{"formula": "tetragonal LaRu4B4", "sg": "P4_2/n", "case": "r2SCAN lattice parameters and atomic positions", "xc": "r2SCAN + SOC + Boltzmann transport with a constant mean free path", "remark": "the same calculation in r2SCAN missed its lab check", "1/(e·abs(mean RH)) at 295 K [×10²² cm⁻³]": 1.33, "Hall-effect mobility at 295 K per nm of carrier mean free path [cm² V⁻¹ s⁻¹]": 2.51}
{"formula": "hexagonal zinc oxide (ZnO)", "sg": "P6_3mc", "case": "four-layer cubic inclusion on (0001), for the pair of bounding faces", "xc": "PBEsol on r2SCAN geometries", "remark": "not checked against measurements", "fault energy per unit area [mJ/m²]": 107}
{"formula": "H-transfer step from adsorbed CH2CH2OH to the Ir(111) surface, CH2CH2OH* → CH2CHOH* + H*", "xc": "RPBE//rev-vdW-DF2", "remark": "not checked against measurements", "reaction energy E_rxn, non-interacting separate adsorbates [eV]": -0.06}
{"formula": "hafnon (hafnium silicate)", "case": "W_{i}, chemical potentials referenced to the elemental phases", "xc": "rev-vdW-DF2 with HSE06 band edges", "remark": "a lower state may be missing; not checked against measurements", "formation energy ΔEf with the Fermi level at the center of the bandgap [eV]": 7.64, "ground-state defect charge for EF − EV = Eg/2 [e]": 2}
{"formula": "Zr in place of one Sc atom 4.9 Å below the Al/Sc-terminated Al3Sc(111) surface", "xc": "rev-vdW-DF2", "remark": "this method missed its lab check on pure metals", "substitution energy of Zr for Sc relative to bulk Zr and bulk Sc [eV]": -0.17}
{"formula": "amorphous InGaZnO4 quenched at 270 K/ps", "case": "O atom (bonded to 2 In and 2 Zn; 3.51 Å from the defect) at an O vacancy holding one H (charge -1; as H on metal; the missing O was bonded to 1 In, 1 Ga and 1 Zn; nearest metals Zn at 1.6 Å, In at 2.0 Å, Ga at 2.5 Å, Zn at 3.1 Å and Zn at 3.5 Å)", "xc": "DFT-r2SCAN", "remark": "not checked against measurements; a learned potential made the glass; it may ionize in a larger cell; metals trap two of the electrons, and in HSE06 such forms are almost never as stable as charge +1; includes a lasting rearrangement of the glass; without the cell's charged background, about 0.2 eV higher per unit of positive charge; with the core hole its sign may differ", "initial-state chemical shift of the O 1s binding energy from its mean in the defect-free film [eV]": -0.19, "O 1s binding energy shift without final-state effects, relative to the same atom in the absence of the defect [eV]": -0.25}
{"formula": "amorphous Si3N4 with 4.3 NH2 and 4.3 NH per nm²", "case": "reaction N-H* + SiMe2Cl2 → N-SiMe2Cl* + HCl (SiMe2Cl2 = dichlorodimethylsilane), 1.16 nm² cell, gas at 10 Pa", "xc": "transition-state theory on rev-vdW-DF2//r2SCAN+rVV10", "remark": "this method missed its lab check on sticking probabilities; its edge-sharing tetrahedra may be unusually reactive; one patch of a glass that a learned potential made; the slab has a lower form", "Arrhenius activation energy at 250 °C, relative to the adsorbed state [eV]": 0.58, "decadic logarithm of the rate coefficient in s⁻¹ for reaction out of the adsorbed state at 250 °C": 6.8, "log10 of the reaction probability per surface collision at 250 °C": -6.6}
{"formula": "gaseous GeCl3(dmp)", "case": "name: trichloro(3-dimethylaminopropyl)germane", "xc": "ωB97M-V//ωB97X-D3(BJ)", "change in cation energy upon geometry optimization from the neutral structure [eV]": -1.05}
{"formula": "amorphous In-Ga-Zn-O (In:Ga:Zn = 2:1:1)", "case": "In atom (bonded to 5 O; 3.04 Å from the defect) at an O vacancy holding one H (charge -1; as H on metal; the missing O was bonded to 1 In and 2 Ga; nearest metals Ga at 1.8 Å, In at 2.1 Å, Ga at 2.7 Å, In at 3.2 Å and Zn at 3.3 Å)", "xc": "HSE06 on r2SCAN geometries", "remark": "such values missed their lab check, which had only other elements; a learned potential made the glass; it may ionize in a larger cell; metals trap two of the electrons, and in HSE06 such forms are almost never as stable as charge +1; includes a lasting rearrangement of the glass", "¹¹⁵In nuclear quadrupole coupling constant (C_Q) [MHz]": 241}
{"formula": "NiSi", "sg": "Pnma", "case": "interstitial Ni, in an open site, not as a dumbbell, lowest such form found", "xc": "RPBE + dilute-defect thermodynamics with r2SCAN vibrations", "remark": "not checked against measurements", "log10 of the equilibrium defect concentration per lattice site at 400 °C in the stoichiometric crystal": -8.3, "log10 of the equilibrium defect site fraction (per lattice site) at 400 °C, 0.2 at.% Ni excess": -3.6, "log10 of the equilibrium defect site fraction (per lattice site) at 400 °C, 0.2 at.% Si excess": -13.5}
{"formula": "hydroxyl-terminated MgO(111) slab (13.1 bridging OH/nm²) that has adsorbed 2.2 HF/nm²", "case": "removal of one surface atom as MgF2(g), 0.92 nm² surface cell", "xc": "rev-vdW-DF2//r2SCAN+rVV10", "remark": "not checked against measurements; a rebuilt layer, which a real surface needn't reach; an upper bound", "minimum removal energy over the sites sampled, any ligands coming from the surface [eV]": 6.22}
{"formula": "gas-phase reaction GaH2(SH) → GaH + H2S", "xc": "transition-state theory on r2SCAN-D4//PBE0-D3(BJ)", "remark": "not checked against measurements", "log10 of the HPL rate constant k∞ in s⁻¹ at 200 °C": -9.8, "log10 of the HPL rate constant k∞ in s⁻¹ at 300 °C": -5.7, "log10 of the HPL rate constant k∞ in s⁻¹ at 400 °C": -2.7}
{"formula": "(100)-cut slab of B1-GaN (Fm-3m) with 12 cationic layers and vacuum on both sides", "case": "before adsorption", "xc": "r2SCAN+rVV10", "remark": "not checked against measurements", "cation Bader charge averaged over cation layer 1 on both sides (layer 1 = outermost) [e]": 1.67, "cation Bader charge averaged over cation layer 2 on both sides (layer 1 = outermost) [e]": 1.71, "cation Bader charge averaged over cation layer 3 on both sides (layer 1 = outermost) [e]": 1.74, "cation Bader charge averaged over cation layer 4 on both sides (layer 1 = outermost) [e]": 1.73, "cation Bader charge averaged over cation layer 5 on both sides (layer 1 = outermost) [e]": 1.74, "cation Bader charge averaged over cation layer 6 on both sides (layer 1 = outermost) [e]": 1.74}
{"formula": "gaseous MoCl2Br2⁺", "case": "cation of: dibromodichloromolybdenum", "xc": "ωB97M-V//ωB97X-D3(BJ)", "GS spin multiplicity": 2}
{"formula": "single Sb_Al defect 1.1 Å beneath the Al-terminated Al3Ti(110) surface", "xc": "rev-vdW-DF2", "h_Sb above the clean-surface top atomic plane [Å]": -0.85, "off-site displacement of Sb [Å]": 0.26, "nearest-neighbor Sb–Ti distance [Å]": 2.70, "nearest-neighbor Sb–Al distance [Å]": 2.86, "AIM atomic charge q_Sb [e]": -1.24, "maximum host-atom displacement [Å]": 0.19}
{"formula": "o-hafnia", "sg": "Pca2_1", "case": "Ti_{Hf}–C_{O} pair, charge -2, at a 4-fold site of O, C1 symmetry, atom: the defect's C, with 1 Ti, 3 Hf and 4 O as neighbours", "xc": "DFT-r2SCAN", "highest single-atom vibrational wavenumber with all other atoms frozen [cm-1]": 831, "middle principal Einstein frequency of the atom with the rest of the lattice held fixed [cm-1]": 654, "lowest vibrational wavenumber from the single-atom partial Hessian (all other atoms frozen) [cm-1]": 600}